Computed values

* VMoNi₁₂InGa (I4mm, tetragonal): PBEsol+DMFT largest lasting moment of a d shell in the paramagnet 0.325 μB, largest instantaneous moment of a d shell 1.904 μB, mass enhancement of the quasiparticles 1.395
* CuBSSe (Cc, monoclinic), substitutional As impurity at the S site (As_{S}), 1 out of 10: HSE06 hybrid DFT theoretical widest gap near the Fermi level 1.959 eV, theoretical gap between filled and empty levels 0.000 eV
* AgSn (I4/m, tetragonal), (1 0 1) facet, 8.9 Å thick: N12 work function 3.92 eV
* ZrSi₃S₈ (P3̄m1, trigonal): r2SCAN+D3(BJ) mean electron mass 0.37 electron masses
* AmCl3 (P63/m), (10-10) surface, 12.7 Å film: GGA-PBEsol (remark: doubtful) density of states within about 0.2 eV of the Fermi level 1.963 states/eV per atom, spin polarisation near the Fermi level 100 %
* Cu₃Sn (P6₃/mmc, hexagonal), substitutional Pt impurity at the Sn site (Pt_{Sn}), 1 out of 6: HSEsol density of states within about 0.4 eV of the Fermi level 0.235 states/eV per atom
* A15 V₃Sn: WC density of states within about 0.4 eV of the Fermi level 1.403 states/eV per atom
* IrSn₂ (Fm3̄m, cubic), substitutional Nb impurity at the Sn site (Nb_{Sn}), 1 out of 16: PBEsol+DMFT largest lasting moment of a d shell in the paramagnet 0.064 μB, largest instantaneous moment of a d shell 1.708 μB
* HfPd₂Si₂ (I4/mmm, tetragonal): vdW-DF3-opt1 density of states within about 0.2 eV of the Fermi level 0.493 states/eV per atom
* Sc2Co3Si (P63/mmc): HSE06 hybrid DFT density of states within about 0.4 eV of the Fermi level 0.496 states/eV per atom
* Co₃Ni (R3̄m, rhombohedral), (112̄0) facet, 4.9 Å thick: HSE03 (remark: doubtful: it includes the strain energy of another functional's geometry) surface energy 2.00 J/m²
* Ti₂In (I4/mmm, tetragonal), substitutional Zn impurity at the In site (Zn_{In}), 1 out of 9: GGA-PBEsol density of states within about 0.4 eV of the Fermi level 0.939 states/eV per atom
* SnGe (P2₁, monoclinic), neutral Sn-site vacancy (V_{Sn}) (site 2 of 3), supercell of 24 atoms, under tin-rich conditions: HSE06 hybrid DFT (remark: doubtful: it includes the strain energy of another functional's geometry) defect formation energy 2.18 eV
* Bi2Sb2STe5 (P2/m): rVV10 lowest optical phonon at the zone centre (negative if imaginary) 25.95 cm⁻¹
* Au₃In₃BiSb₂ (P3m1, trigonal), (112̄0) facet, 4.6 Å thick: r2SCAN meta-GGA work function 4.37 eV
* In4GaAsSb4 (Imm2), (100) surface, 9.0 Å film: r2SCAN+D4 electron affinity 3.97 eV
* calcium difluoride (P4₂/mnm, tetragonal): HSE06 hybrid DFT shear modulus (Hill average) 24.98 GPa, Young's modulus (Hill average) 66.68 GPa, elastic constant C11 76.41 GPa, elastic constant C12 63.72 GPa, elastic constant C13 49.36 GPa, elastic constant C33 138.2 GPa [experiment: CaF2 (Fm-3m): Young's modulus = 110 GPa (295.5 K, Hill average of single-crystal constants); CaF2 (cubic, Fm-3m): shear modulus = 42 GPa (293 K, polycrystal average from single-crystal data)]
* GdHg (Pm3̄m, cubic), (1 1 0) facet, 10.4 Å thick: HSE06 hybrid DFT theoretical band gap 0.00 eV
* Cs₃GaF₆ (R3̄, rhombohedral), (112̄0) facet, 10.1 Å thick: HSE06 hybrid DFT (remark: doubtful: the cells may differ in a second way, such as a distortion that only some of them made, so their differences needn't come from the stated change) electron affinity 1.36 eV
* B20 cobalt monosilicide, substitutional Be impurity at the Co site (Be_{Co}), 1 out of 16: PBEsol+DMFT largest lasting moment of a d shell in the paramagnet 0.090 μB, largest instantaneous moment of a d shell 1.316 μB
* BaPtBi (P6₃/mmc, hexagonal), (112̄0) facet, 4.7 Å thick: r2SCAN meta-GGA mean distance to the nearest neighbour 2.910 Å, distance between the film's outermost nuclei 3.522 Å, shortest distance between two atoms 2.694 Å
* Zr4CoPt (I422), (100) surface, 13.0 Å film: r2SCAN meta-GGA surface energy 1.90 J/m²
* MnFe2Pd2Ni7 (P-4m2), Co substituting for Pd, 1 in 8: GGA-PBEsol density of states within about 0.4 eV of the Fermi level 0.834 states/eV per atom, spin polarisation near the Fermi level -34.21 %, net spin moment of the cell 58.26 μB, largest spin moment on one atom 3.460 μB
* Hf₃ZrCN₂ (R3m, rhombohedral), (112̄0) facet, 8.0 Å thick: r2SCAN+SOC theoretical band gap 0.00 eV